{"formula": "CaFe2As2", "sg": "I4/mmm", "xc": "DFT-r2SCAN", "lowest optical vibration [cm⁻¹]": 109, "highest vibration at Γ, without the longitudinal shift [cm⁻¹]": 266, "frequency of Ca in step with its own copies [cm⁻¹]": 111}
{"formula": "GaMoO4", "sg": "C2/m", "xc": "r²SCAN+D4", "lowest optical vibration [cm⁻¹]": 107, "highest vibration at Γ, with the longitudinal shift [cm⁻¹]": 854, "total width of the hyperbolic ranges [cm⁻¹]": 654}
{"formula": "Ga2S3", "sg": "C2/m", "xc": "r²SCAN+rVV10", "lowest optical vibration [cm⁻¹]": -52, "highest vibration at Γ, with the longitudinal shift [cm⁻¹]": 425}
{"formula": "beta-V2O5", "xc": "r²SCAN+rVV10", "lowest optical vibration [cm⁻¹]": 100, "highest vibration at Γ, with the longitudinal shift [cm⁻¹]": 1123}
{"formula": "Na2PtCl6", "sg": "P2_1/c", "xc": "r²SCAN+rVV10", "lowest optical vibration [cm⁻¹]": 36, "highest vibration at Γ, with the longitudinal shift [cm⁻¹]": 341, "frequency of Na in step with its own copies [cm⁻¹]": 136}
{"formula": "Rb2CuRhBr6", "sg": "P-3m1", "xc": "r²SCAN+rVV10", "lowest optical vibration [cm⁻¹]": 33, "highest vibration at Γ, with the longitudinal shift [cm⁻¹]": 245, "frequency of Cu in step with its own copies [cm⁻¹]": 80}
{"formula": "ZnBe2Br6", "sg": "Pmm2", "xc": "r²SCAN+rVV10", "lowest optical vibration [cm⁻¹]": 35, "highest vibration at Γ, with the longitudinal shift [cm⁻¹]": 583, "total width of the hyperbolic ranges [cm⁻¹]": 213}
{"formula": "In2S3", "sg": "R-3c", "xc": "r²SCAN+rVV10", "lowest optical vibration [cm⁻¹]": 65, "highest vibration at Γ, with the longitudinal shift [cm⁻¹]": 348}